Relaxed structures from a DFT study of these cases:
- an O vacancy with added F near the interface of nitrided SiO2 on the polar faces of 4H-SiC
- an O vacancy near the interface of nitrided SiO2 on the polar faces of 4H-SiC

They can include metastable forms and reference structures, such as a clean host or a free molecule. Learned potentials proposed many of the starting structures, and made any amorphous part.

A periodic cell (C83FH3N13O62Si122, net moment 1 μB), relaxed in r2SCAN:
284
Lattice="11.0972 0 0 -0.4268 11.089 0 -0.4669 -0.38 26.8402" pbc="T T T"
C 8.005 0.691 0.57
C 2.036 2.05 0.714
C 6.348 6.502 0.743
C 3.29 7.273 0.685
C 0.214 7.939 0.683
C 10.14 2.928 0.805
N 5.015 1.37 0.931
C 1.224 5.049 0.867
N 8.383 8.779 0.89
N 5.415 9.561 0.868
N 2.459 10.244 0.946
N 10.553 10.963 0.905
N 7.103 3.598 0.978
N 4.201 4.276 0.975
N 9.257 5.815 1.011
Si 9.74 1.128 1.316
Si 5.035 7.844 1.262
Si 2.002 8.545 1.322
Si 10.054 9.282 1.291
Si 7.114 10.003 1.254
Si 1.586 0.319 1.356
Si 6.692 1.893 1.351
Si 3.764 2.58 1.355
Si 0.774 3.321 1.422
Si 8.786 4.125 1.427
Si 5.85 4.768 1.43
Si 2.952 5.505 1.424
Si 8.055 7.068 1.394
Si 4.149 10.752 1.356
Si -0.15 6.241 1.461
C 9.693 1.128 3.222
C 6.717 1.851 3.246
C 4.999 7.766 3.189
C 1.999 8.491 3.224
C 10.132 9.233 3.21
C 7.136 10.022 3.188
C 4.149 10.728 3.249
C 1.585 0.373 3.251
C 3.719 2.586 3.258
C 0.753 3.328 3.293
C 8.838 4.082 3.299
C 5.862 4.822 3.301
C 2.888 5.557 3.295
C -0.113 6.282 3.316
C 7.985 7.051 3.275
Si 8.843 10.482 3.844
Si 6.282 0.135 3.875
Si 3.293 0.865 3.887
Si 0.307 1.6 3.884
Si 8.413 2.348 3.887
Si 5.432 3.085 3.895
Si 2.46 3.823 3.909
Si 10.554 4.556 3.917
Si 7.563 5.324 3.915
Si 4.589 6.059 3.897
Si 1.597 6.782 3.901
Si 9.695 7.533 3.899
Si 6.704 8.292 3.853
Si 3.716 9.001 3.855
Si 0.728 9.734 3.868
C 6.28 0.135 5.779
C 3.295 0.87 5.785
C 0.306 1.605 5.778
C 8.417 2.349 5.783
C 5.437 3.091 5.787
C 2.453 3.832 5.795
C 10.554 4.567 5.799
C 7.563 5.322 5.799
C 4.585 6.062 5.788
C 1.592 6.789 5.795
C 9.693 7.535 5.789
C 6.699 8.28 5.766
C 3.715 9.001 5.768
C 0.731 9.733 5.77
C 8.841 10.477 5.753
Si 1.587 0.368 6.394
Si 9.695 1.107 6.39
Si 6.712 1.857 6.411
Si 3.732 2.597 6.406
Si 0.741 3.333 6.403
Si 8.839 4.082 6.401
Si 5.858 4.822 6.413
Si 2.881 5.561 6.407
Si -0.123 6.302 6.405
Si 7.984 7.048 6.411
Si 4.999 7.782 6.41
Si 2.013 8.511 6.416
Si 10.122 9.255 6.406
Si 7.133 9.996 6.4
Si 4.146 10.726 6.406
C 1.586 0.367 8.277
C 9.692 1.107 8.272
C 6.708 1.865 8.302
C 3.735 2.606 8.286
C 0.738 3.34 8.286
C 8.83 4.092 8.276
C 5.851 4.825 8.303
C 2.88 5.566 8.287
C -0.132 6.312 8.284
C 7.984 7.05 8.306
C 4.994 7.782 8.303
C 2.007 8.515 8.316
C 10.12 9.264 8.303
C 7.129 9.998 8.297
C 4.141 10.73 8.305
Si -0.114 -0.103 8.936
Si 7.99 0.63 8.934
Si 5.001 1.367 8.938
Si 2.037 2.081 8.887
Si 10.096 2.84 8.867
Si 7.136 3.595 8.933
Si 4.148 4.33 8.942
Si 1.168 5.098 8.888
Si 9.27 5.808 8.932
Si 6.276 6.551 8.938
Si 8.414 8.776 8.941
Si 5.423 9.499 8.944
Si 3.291 7.282 8.952
Si 0.294 8.025 8.951
Si 2.433 10.238 8.954
C 2.043 2.075 10.747
C 10.083 2.845 10.717
C 1.163 5.117 10.748
C -0.111 -0.087 10.841
C 7.987 0.642 10.83
C 4.991 1.375 10.83
C 7.139 3.605 10.824
C 4.146 4.338 10.844
C 9.269 5.81 10.832
C 6.274 6.557 10.828
C 8.411 8.793 10.835
C 5.411 9.497 10.842
C 3.278 7.279 10.855
C 0.275 8.027 10.858
C 2.422 10.239 10.864
Si 0.727 3.347 11.158
Si 8.861 4.076 11.449
Si 7.985 7.061 11.442
Si 1.585 0.406 11.516
Si 9.704 1.156 11.451
Si 6.696 1.884 11.451
Si 3.701 2.613 11.465
Si 5.862 4.836 11.474
Si 2.843 5.55 11.491
Si -0.126 6.287 11.496
Si 4.982 7.766 11.492
Si 1.98 8.506 11.491
Si 10.113 9.294 11.49
Si 7.111 10.015 11.472
Si 4.136 10.74 11.476
C 0.733 3.336 12.88
C 9.721 1.183 13.346
C 6.683 1.896 13.31
C 7.994 7.074 13.3
C 3.687 2.625 13.357
C 8.9 4.061 13.364
C 5.905 4.849 13.367
C 2.828 5.513 13.419
C -0.131 6.261 13.439
C 4.968 7.741 13.399
C 1.966 8.492 13.366
C 10.107 9.328 13.395
C 7.096 10.029 13.356
C 4.13 10.727 13.36
C 1.589 0.425 13.494
Si 0.354 1.853 13.916
Si 2.213 3.75 13.901
Si -0.375 4.396 13.922
Si 7.651 5.348 13.931
Si 3.678 8.997 13.936
Si 6.233 0.191 13.998
Si 3.329 0.911 14.027
Si 8.396 2.375 13.952
Si 5.42 3.152 13.995
Si 4.557 5.987 14.049
Si 9.669 7.598 13.972
Si 6.69 8.281 13.982
Si 8.787 10.571 13.974
Si 1.563 6.74 14.087
Si 0.718 9.751 14.088
C 0.739 3.314 15.205
O 7.928 5.478 15.539
H 6.691 8.264 15.46
O 3.616 1.017 15.631
O 8.383 2.21 15.584
O 3.486 8.935 15.553
O 8.516 10.763 15.595
N 6.259 0.472 15.727
N 5.387 3.16 15.716
O 4.594 5.752 15.672
N 9.489 7.795 15.673
N 1.626 6.783 15.847
N 0.749 9.417 15.82
Si 7.885 0.782 16.232
H 0.738 3.285 16.294
Si 2.143 8.415 16.308
Si 4.996 1.564 16.378
Si 8.961 6.341 16.446
Si 4.992 4.536 16.723
O 10.334 5.453 16.663
Si -0.614 8.777 16.708
Si 0.601 6.234 17.168
O 3.828 4.007 17.685
O 6.114 5.191 17.715
O 0.038 7.67 17.706
O 7.918 0.868 17.806
O 8.197 6.796 17.762
O 2.622 8.343 17.821
O 9.784 9.689 17.826
O 4.811 1.732 17.936
Si 6.851 6.358 18.549
O 1.126 5.612 18.575
O 5.932 7.681 18.735
O 2.45 1.897 18.847
O 0.163 0.656 18.922
Si 3.785 2.865 18.944
Si 7.586 0.341 19.295
Si 2.426 8.813 19.348
O 1.93 10.34 19.279
O 5.938 10.357 19.312
Si 9.962 10.42 19.261
Si 1.679 0.714 19.535
Si 5.481 8.856 19.765
O 8.474 10.643 19.769
F 3.069 4.016 19.902
O 7.434 5.805 19.945
Si 0.68 6.308 20.011
O 3.891 8.79 20.019
O 10.133 6.174 20.08
O 1.411 7.774 20.076
O 7.507 1.666 20.194
O 4.76 2.428 20.223
O -0.422 9.76 20.602
Si 8.81 5.486 20.741
O 8.932 3.864 20.862
O 1.462 0.79 21.164
O 6.178 8.497 21.173
Si 7.943 2.679 21.375
O 1.147 5.613 21.397
Si 5.165 2.493 21.747
Si 0.22 10.637 21.833
O 6.56 3.328 21.927
O 8.607 6.087 22.221
O 7.607 10.432 22.204
O 5.543 0.992 22.27
Si 6.624 9.204 22.536
O 8.697 1.844 22.556
O 10.553 0.034 22.797
O 4.017 3.011 22.764
O 1.262 9.861 22.817
Si 9 0.326 23.031
Si 1.31 5.729 22.983
O 2.371 6.868 23.434
O 7.402 8.137 23.42
O 5.368 9.75 23.39
O 1.858 4.323 23.53
Si 7.756 6.58 23.476
Si 5.307 0.177 23.627
O 6.41 5.697 23.657
O -0.064 6.089 23.754
O 3.737 0.157 23.923
Si 3.214 3.606 24.007
Si 2.032 10.31 24.172
O 8.648 0.007 24.605
O 4.59 7.284 24.727
O 4.218 4.641 24.758
Si 5.306 5.827 24.816
O 8.646 6.498 24.809
Si 2.989 7.476 24.784
O 6.129 0.826 24.891
O 2.538 8.999 24.957
O 1.508 0.098 25.142
O 2.662 2.507 25.074
Si 10.139 6.027 25.091
O -0.049 2.135 25.213
O 8.267 2.36 25.375
Si 7.617 0.849 25.539
O 9.997 4.45 25.485
Si 1.435 1.629 25.669
Si 9.742 2.892 25.82
O 2.523 6.652 26.122
O -0.286 7.133 26.121
O 6.141 5.823 26.203
H 0.804 4.672 26.617

A periodic cell (C83FH3N13O62Si122, net moment 1 μB), relaxed in r2SCAN:
284
Lattice="11.0972 0 0 -0.4268 11.089 0 -0.4669 -0.38 26.8402" pbc="T T T"
C 7.978 0.707 0.543
C 2.002 2.045 0.742
C 3.276 7.284 0.676
C 0.21 7.937 0.673
C 10.117 2.944 0.801
C 6.327 6.516 0.752
N 4.992 1.377 0.932
C 1.206 5.049 0.866
N 8.37 8.786 0.894
N 5.398 9.571 0.873
N 10.533 10.968 0.905
N 7.083 3.609 0.978
N 4.182 4.279 0.986
N 9.237 5.824 1.015
N 2.44 10.251 0.952
Si 7.098 10.019 1.242
Si 9.713 1.139 1.298
Si 6.672 1.9 1.341
Si 5.023 7.865 1.279
Si 1.989 8.563 1.334
Si 10.04 9.291 1.289
Si 1.563 0.324 1.367
Si 3.74 2.583 1.357
Si 0.75 3.324 1.429
Si 8.765 4.132 1.427
Si 5.829 4.774 1.432
Si 2.935 5.506 1.419
Si 8.041 7.079 1.405
Si 4.131 10.763 1.357
Si -0.168 6.24 1.46
C 9.678 1.131 3.213
C 6.702 1.855 3.242
C 4.985 7.771 3.196
C 1.989 8.492 3.229
C 10.122 9.233 3.209
C 7.123 10.027 3.184
C 1.57 0.371 3.26
C 3.705 2.588 3.263
C 0.737 3.332 3.299
C 8.822 4.086 3.3
C 5.848 4.827 3.304
C 2.874 5.562 3.293
C -0.127 6.284 3.316
C 7.971 7.055 3.283
C 4.136 10.732 3.251
Si 8.83 10.488 3.84
Si 6.27 0.141 3.875
Si 3.28 0.868 3.892
Si 0.291 1.603 3.885
Si 8.399 2.351 3.886
Si 5.418 3.087 3.896
Si 2.446 3.826 3.911
Si 10.538 4.557 3.921
Si 7.548 5.325 3.92
Si 4.575 6.06 3.902
Si 1.584 6.781 3.905
Si 9.684 7.534 3.903
Si 6.694 8.299 3.858
Si 3.705 9.008 3.865
Si 0.714 9.738 3.876
C 6.272 0.134 5.78
C 3.286 0.869 5.789
C 0.296 1.603 5.779
C 8.408 2.347 5.782
C 5.428 3.09 5.788
C 2.444 3.831 5.797
C 10.544 4.565 5.802
C 7.552 5.32 5.803
C 4.575 6.06 5.792
C 1.583 6.786 5.798
C 9.684 7.532 5.792
C 6.69 8.279 5.769
C 3.707 9 5.773
C 0.723 9.73 5.775
C 8.833 10.475 5.751
Si 1.579 0.367 6.397
Si 9.686 1.105 6.391
Si 6.703 1.855 6.413
Si 3.725 2.596 6.41
Si 0.733 3.331 6.406
Si 8.83 4.079 6.405
Si 5.848 4.819 6.419
Si 2.873 5.558 6.414
Si -0.131 6.298 6.41
Si 7.975 7.044 6.416
Si 4.991 7.778 6.416
Si 2.005 8.507 6.422
Si 10.113 9.252 6.41
Si 7.125 9.994 6.403
Si 4.139 10.725 6.412
C 1.582 0.361 8.279
C 9.687 1.1 8.272
C 6.704 1.859 8.305
C 3.731 2.601 8.29
C 0.733 3.334 8.288
C 8.825 4.086 8.279
C 5.846 4.818 8.309
C 2.876 5.559 8.294
C -0.136 6.305 8.287
C 7.978 7.042 8.31
C 4.99 7.774 8.309
C 2.004 8.507 8.321
C 10.117 9.257 8.304
C 7.125 9.991 8.299
C 4.138 10.723 8.309
Si -0.118 -0.11 8.936
Si 7.985 0.624 8.935
Si 4.996 1.362 8.941
Si 2.034 2.076 8.89
Si 10.092 2.834 8.868
Si 7.13 3.589 8.937
Si 1.164 5.091 8.893
Si 9.267 5.8 8.935
Si 6.272 6.542 8.946
Si 8.411 8.767 8.941
Si 5.42 9.49 8.948
Si 4.144 4.324 8.95
Si 3.288 7.275 8.96
Si 0.291 8.017 8.954
Si 2.429 10.231 8.957
C 10.085 2.833 10.717
C -0.11 -0.1 10.839
C 7.987 0.63 10.83
C 4.992 1.364 10.833
C 2.045 2.065 10.751
C 7.138 3.596 10.83
C 1.165 5.105 10.753
C 9.271 5.799 10.836
C 6.275 6.543 10.841
C 8.415 8.777 10.833
C 5.414 9.481 10.846
C 4.147 4.327 10.857
C 3.28 7.268 10.864
C 0.279 8.015 10.861
C 2.423 10.227 10.865
Si 0.728 3.335 11.16
Si 9.707 1.142 11.444
Si 6.698 1.873 11.448
Si 8.864 4.063 11.447
Si 7.989 7.047 11.446
Si 1.587 0.393 11.512
Si 3.704 2.6 11.471
Si 5.864 4.821 11.489
Si 2.843 5.539 11.501
Si -0.122 6.275 11.5
Si 4.985 7.749 11.504
Si 1.983 8.494 11.496
Si 10.117 9.28 11.485
Si 7.118 9.998 11.463
Si 4.139 10.725 11.469
C 0.738 3.323 12.883
C 9.728 1.167 13.338
C 6.686 1.882 13.31
C 8.002 7.056 13.306
C 7.112 10.005 13.344
C 3.692 2.61 13.373
C 8.905 4.045 13.362
C 5.909 4.829 13.398
C 2.827 5.5 13.433
C -0.124 6.248 13.449
C 4.971 7.718 13.421
C 1.971 8.482 13.373
C 10.116 9.31 13.389
C 4.14 10.709 13.352
C 1.594 0.413 13.493
Si 0.359 1.836 13.91
Si 8.406 2.355 13.938
Si 2.214 3.733 13.904
Si -0.372 4.38 13.918
Si 7.666 5.33 13.939
Si 3.685 8.982 13.938
Si 6.257 0.159 13.957
Si 3.336 0.886 14.013
Si 5.426 3.127 14.008
Si 9.679 7.584 13.973
Si 6.7 8.261 13.984
Si 8.805 10.551 13.957
Si 4.553 5.957 14.076
Si 1.57 6.732 14.101
Si 0.722 9.74 14.084
C 0.736 3.295 15.206
O 7.967 5.455 15.545
H 6.712 8.256 15.463
O 3.641 0.966 15.628
O 8.392 2.185 15.57
O 3.491 8.944 15.557
O 8.555 10.736 15.586
N 6.303 0.406 15.689
O 4.55 5.666 15.705
N 9.51 7.784 15.676
N 5.386 3.102 15.757
N 0.745 9.428 15.821
N 1.643 6.797 15.868
Si 7.922 0.749 16.213
Si 5.058 1.461 16.307
H 0.723 3.267 16.295
Si 2.143 8.44 16.315
Si 8.994 6.328 16.451
O 10.37 5.451 16.696
Si -0.614 8.784 16.714
Si 5.023 4.491 16.765
Si 0.623 6.256 17.195
O 6.142 5.196 17.707
O 0.044 7.688 17.723
O 7.912 0.866 17.782
O 3.944 3.91 17.849
O 8.229 6.79 17.759
O 2.609 8.424 17.833
O 9.781 9.702 17.833
O 4.908 1.494 17.904
O 1.175 5.659 18.611
Si 6.888 6.358 18.554
O 5.98 7.692 18.714
O 0.282 0.658 18.837
Si 4.021 2.565 18.795
O 2.511 1.991 18.931
Si 10.02 10.476 19.238
Si 7.629 0.41 19.308
O 6.029 10.368 19.344
Si 2.485 8.865 19.376
O 2.071 10.424 19.365
Si 1.732 0.754 19.572
O 8.999 -0.272 19.78
Si 5.555 8.859 19.766
O 7.476 5.795 19.934
Si 0.704 6.378 20.039
O 3.962 8.789 20.004
O 7.509 1.78 20.129
O 10.166 6.235 20.123
O 1.445 7.841 20.093
O 4.664 2.66 20.226
O -0.369 9.818 20.579
Si 8.836 5.521 20.773
O 9.015 3.907 20.899
O 1.429 0.874 21.171
O 6.256 8.472 21.158
Si 7.965 2.73 21.372
O 1.219 5.65 21.391
F 4.587 4.604 21.641
Si 5.093 3.01 21.789
Si 0.239 10.681 21.841
O 6.678 3.485 21.941
O 5.577 1.305 22.143
O 8.587 6.202 22.215
O 7.705 10.397 22.159
O 8.73 1.839 22.506
Si 6.621 9.261 22.508
O 10.585 0.042 22.829
O 1.305 9.908 22.789
Si 9.022 0.335 23.009
O 4.009 2.812 23.047
Si 1.351 5.768 22.988
O 5.348 9.96 23.184
Si 5.308 0.418 23.43
O 2.372 6.937 23.447
O 1.883 4.367 23.547
Si 7.734 6.654 23.488
O 7.28 8.19 23.494
O 6.437 5.713 23.704
O -0.048 6.111 23.733
O 3.752 0.259 23.82
Si 3.205 3.645 24.115
Si 2.094 10.395 24.128
O 8.627 0.04 24.578
O 4.61 7.342 24.735
O 6.115 0.912 24.804
O 4.198 4.719 24.832
Si 5.311 5.876 24.826
O 8.676 6.585 24.793
Si 3.014 7.559 24.775
O 2.599 9.09 24.935
O 1.555 0.155 25.118
Si 10.148 6.054 25.063
O -0.077 2.139 25.227
O 2.598 2.638 25.241
O 8.252 2.399 25.362
Si 7.577 0.893 25.482
O 9.983 4.482 25.472
Si 1.409 1.655 25.699
Si 9.722 2.92 25.812
O 2.522 6.733 26.12
O -0.265 7.148 26.119
O 6.15 5.884 26.221
H 0.783 4.666 26.616

A periodic cell (C83FH3N13O62Si122, charge -1), relaxed in r2SCAN:
284
Lattice="11.0972 0 0 -0.4268 11.089 0 -0.4669 -0.38 26.8402" pbc="T T T"
C 7.972 0.709 0.542
C 1.997 2.049 0.74
C 3.275 7.298 0.691
C 0.196 7.948 0.683
C 10.112 2.947 0.802
C 6.327 6.521 0.756
N 4.987 1.38 0.93
C 1.201 5.057 0.866
N 8.36 8.789 0.89
N 5.391 9.571 0.871
N 2.433 10.251 0.949
N 10.527 10.971 0.903
N 7.078 3.612 0.976
N 4.178 4.286 0.984
N 9.233 5.827 1.012
Si 7.09 10.017 1.246
Si 9.71 1.14 1.302
Si 6.666 1.903 1.343
Si 5.015 7.858 1.278
Si 1.981 8.553 1.331
Si 10.032 9.289 1.291
Si 1.558 0.323 1.369
Si 3.736 2.589 1.359
Si 0.746 3.331 1.43
Si 8.761 4.138 1.429
Si 5.826 4.781 1.432
Si 2.932 5.519 1.418
Si 8.033 7.079 1.403
Si 4.123 10.761 1.357
Si -0.173 6.25 1.46
C 9.671 1.136 3.213
C 6.696 1.859 3.241
C 4.981 7.776 3.199
C 1.979 8.498 3.232
C 10.113 9.239 3.21
C 7.116 10.031 3.184
C 4.128 10.735 3.249
C 1.563 0.375 3.259
C 3.698 2.593 3.261
C 0.731 3.336 3.298
C 8.817 4.09 3.3
C 5.843 4.831 3.303
C 2.869 5.567 3.292
C -0.133 6.288 3.316
C 7.967 7.06 3.281
Si 8.825 10.489 3.841
Si 6.264 0.142 3.873
Si 3.273 0.871 3.89
Si 0.286 1.606 3.884
Si 8.393 2.354 3.885
Si 5.413 3.091 3.895
Si 2.44 3.831 3.91
Si 10.533 4.563 3.921
Si 7.543 5.331 3.919
Si 4.57 6.065 3.901
Si 1.578 6.787 3.904
Si 9.678 7.539 3.902
Si 6.687 8.301 3.856
Si 3.697 9.008 3.861
Si 0.708 9.738 3.874
C 6.265 0.139 5.779
C 3.279 0.874 5.787
C 0.289 1.608 5.778
C 8.401 2.352 5.782
C 5.421 3.095 5.787
C 2.436 3.836 5.796
C 10.537 4.571 5.802
C 7.546 5.326 5.802
C 4.569 6.064 5.791
C 1.576 6.791 5.797
C 9.677 7.538 5.791
C 6.684 8.284 5.768
C 3.7 9.005 5.772
C 0.715 9.736 5.774
C 8.825 10.481 5.752
Si 1.57 0.371 6.394
Si 9.678 1.111 6.389
Si 6.696 1.861 6.411
Si 3.717 2.602 6.407
Si 0.725 3.336 6.404
Si 8.822 4.085 6.403
Si 5.841 4.825 6.416
Si 2.865 5.564 6.411
Si -0.139 6.305 6.407
Si 7.968 7.051 6.413
Si 4.984 7.785 6.412
Si 1.997 8.513 6.418
Si 10.106 9.259 6.407
Si 7.118 10 6.4
Si 4.131 10.73 6.407
C 1.575 0.367 8.276
C 9.68 1.106 8.271
C 6.697 1.864 8.302
C 3.724 2.605 8.287
C 0.727 3.339 8.287
C 8.818 4.09 8.277
C 5.839 4.823 8.307
C 2.869 5.564 8.292
C -0.142 6.31 8.285
C 7.972 7.046 8.308
C 4.984 7.779 8.306
C 1.997 8.512 8.318
C 10.11 9.262 8.302
C 7.118 9.996 8.297
C 4.131 10.728 8.306
Si -0.126 -0.104 8.931
Si 7.977 0.63 8.93
Si 4.988 1.368 8.935
Si 2.025 2.081 8.885
Si 10.085 2.84 8.865
Si 7.122 3.595 8.933
Si 4.136 4.329 8.945
Si 1.155 5.097 8.889
Si 9.259 5.806 8.93
Si 6.264 6.548 8.941
Si 0.283 8.023 8.949
Si 8.403 8.774 8.937
Si 5.412 9.496 8.942
Si 3.28 7.281 8.954
Si 2.421 10.237 8.95
C 2.037 2.071 10.746
C 10.079 2.838 10.714
C -0.116 -0.095 10.836
C 7.981 0.635 10.827
C 4.985 1.368 10.829
C 7.131 3.6 10.827
C 1.158 5.109 10.751
C 9.265 5.803 10.833
C 6.269 6.547 10.837
C 8.408 8.781 10.83
C 5.407 9.485 10.842
C 4.14 4.331 10.854
C 3.273 7.272 10.861
C 0.273 8.02 10.858
C 2.416 10.231 10.861
Si 0.725 3.337 11.154
Si 9.702 1.145 11.436
Si 6.693 1.875 11.44
Si 8.859 4.066 11.44
Si 7.984 7.05 11.439
Si 1.583 0.397 11.501
Si 3.698 2.603 11.462
Si 5.859 4.824 11.481
Si 2.838 5.543 11.492
Si -0.127 6.278 11.491
Si 4.98 7.753 11.495
Si 1.978 8.497 11.488
Si 10.112 9.283 11.477
Si 7.113 10.001 11.454
Si 4.134 10.728 11.46
C 0.728 3.331 12.879
C 9.72 1.172 13.333
C 6.679 1.886 13.305
C 7.994 7.061 13.302
C 7.106 10.01 13.338
C 4.132 10.713 13.346
C 3.684 2.614 13.368
C 8.896 4.052 13.358
C 5.901 4.835 13.393
C 2.819 5.505 13.428
C -0.133 6.255 13.445
C 4.963 7.723 13.416
C 1.964 8.487 13.369
C 10.109 9.316 13.384
C 1.587 0.419 13.488
Si 6.251 0.162 13.945
Si 0.353 1.84 13.902
Si 8.399 2.359 13.928
Si 2.208 3.737 13.894
Si -0.379 4.385 13.908
Si 7.659 5.334 13.931
Si 3.679 8.986 13.93
Si 8.799 10.555 13.948
Si 3.33 0.89 14.002
Si 5.42 3.13 13.995
Si 9.673 7.588 13.963
Si 6.694 8.266 13.974
Si 4.547 5.961 14.065
Si 1.563 6.736 14.09
Si 0.716 9.746 14.073
C 0.731 3.3 15.2
O 7.959 5.46 15.54
H 6.706 8.262 15.454
O 3.633 0.969 15.621
O 8.384 2.19 15.564
O 3.486 8.947 15.551
O 8.549 10.74 15.58
N 6.296 0.408 15.681
N 5.378 3.105 15.749
O 4.543 5.671 15.699
N 9.505 7.788 15.671
N 0.74 9.434 15.816
N 1.634 6.801 15.864
Si 7.915 0.753 16.201
Si 5.052 1.464 16.293
H 0.718 3.272 16.289
Si 2.136 8.444 16.304
Si 8.985 6.335 16.442
O 10.359 5.457 16.701
Si -0.619 8.789 16.705
Si 5.015 4.493 16.751
Si 0.614 6.263 17.189
O 6.133 5.197 17.7
O 0.036 7.695 17.72
O 7.907 0.869 17.772
O 3.938 3.914 17.842
O 8.217 6.8 17.75
O 2.602 8.427 17.824
O 9.777 9.707 17.828
O 4.901 1.495 17.894
Si 6.878 6.36 18.543
O 1.165 5.665 18.608
O 5.966 7.692 18.708
O 0.269 0.667 18.834
Si 4.013 2.566 18.781
O 2.501 1.994 18.916
Si 10.01 10.481 19.231
Si 7.62 0.412 19.294
O 6.019 10.37 19.332
Si 2.474 8.869 19.365
O 2.058 10.429 19.352
Si 1.722 0.76 19.561
O 8.987 -0.273 19.771
Si 5.544 8.863 19.757
O 7.466 5.796 19.922
Si 0.693 6.384 20.035
O 3.951 8.798 19.997
O 7.499 1.78 20.119
O 10.154 6.239 20.116
O 1.435 7.849 20.087
O 4.651 2.649 20.217
O -0.378 9.829 20.575
Si 8.824 5.522 20.765
O 9.004 3.907 20.889
O 6.248 8.479 21.149
O 1.425 0.883 21.161
Si 7.951 2.732 21.363
O 1.204 5.662 21.391
F 4.577 4.607 21.609
Si 5.079 3.015 21.776
Si 0.233 10.693 21.837
O 6.665 3.492 21.924
O 5.571 1.315 22.143
O 8.57 6.201 22.205
O 7.706 10.393 22.153
O 8.712 1.841 22.498
Si 6.616 9.263 22.502
O 10.578 0.06 22.821
O 1.299 9.92 22.783
Si 9.012 0.34 23.007
O 3.988 2.825 23.027
Si 1.332 5.778 22.992
O 5.345 9.968 23.174
Si 5.305 0.424 23.428
O 2.351 6.946 23.448
O 1.866 4.373 23.539
Si 7.719 6.648 23.483
O 7.27 8.187 23.483
O 6.42 5.711 23.695
O -0.071 6.113 23.729
O 3.747 0.268 23.81
Si 3.19 3.652 24.106
Si 2.091 10.401 24.125
O 8.617 0.04 24.573
O 4.601 7.345 24.71
O 6.112 0.914 24.8
O 4.187 4.721 24.817
Si 5.299 5.881 24.824
O 8.658 6.577 24.785
Si 3.003 7.558 24.782
O 2.602 9.098 24.922
O 1.55 0.161 25.11
Si 10.134 6.059 25.071
O -0.085 2.139 25.225
O 2.588 2.639 25.228
O 8.249 2.396 25.359
Si 7.573 0.892 25.488
O 9.974 4.481 25.465
Si 1.402 1.659 25.702
Si 9.717 2.922 25.816
O 2.514 6.742 26.116
O -0.286 7.143 26.119
O 6.136 5.883 26.213
H 0.777 4.677 26.616
